With HSE06-D3(BJ)//r2SCAN+rVV10, we obtain for the reaction Ca(acac)* + F* + Hacac(g) → Ca(acac)2* + HF(g) at a top Ca atom (originally bonded to 7 F) on CaF₂(111) facet (periodic surface cell, 1.52 nm² in area) (remark: not checked against measurements; crowded by its periodic images) a reaction energy of the ligand's uptake of 0.28 eV.

With LAK on r2SCAN geometries, we obtain for F-43m SiGe containing 7.3×10²⁰ cm⁻³ of Sb_Si defects (3.12% of Si sites) (ordered alloy, neutral dopants in a periodic supercell, undoped r2SCAN lattice parameters, without SOC) (remark: the same calculation in HSE06 missed its lab check) a calculated change in the band gap (undoped host with as many electrons in jellium) of -0.003 eV, an optical effective mass (undoped host with as many electrons in jellium) of 0.376 m_e and a unscreened plasma energy (undoped host with as many electrons in jellium) of 1.64 eV.

Calculations on the otherwise clean, siloxane-terminated (0001) surface of α-quartz SiO₂ at an adsorbed HF coverage of 7.0 nm⁻² (periodic surface cell, 1.44 nm² in area) with r2SCAN+rVV10 (remark: a rebuilt layer, which a real surface needn't reach) yield a mean Bader charge (added F bonded to 1 Si) of -0.87 e and a mean F-Si bond length (added F bonded to 1 Si) of 1.580 Å.

Calculations on MoO2Cl2 adsorbed on a full inhibitor layer of butanoic acid (bound by nPrCOOH → C4H7O* + O* + ½ H2; 3.9 per nm²), less one molecule per cell, on bare Mo(110) (1.54 nm² cell) with transition-state theory on rev-vdW-DF2//r2SCAN+rVV10 (remark: not checked against measurements; with estimated vibrations) yield a Arrhenius activation energy of molecular desorption (400 °C) of 2.23 eV, a log10 of the rate constant of molecular desorption in s⁻¹ (250 °C) of -3.4, a log10 of the rate constant of molecular desorption in s⁻¹ (400 °C) of 1.5 and a log10 of the rate constant of molecular desorption in s⁻¹ (550 °C) of 4.5.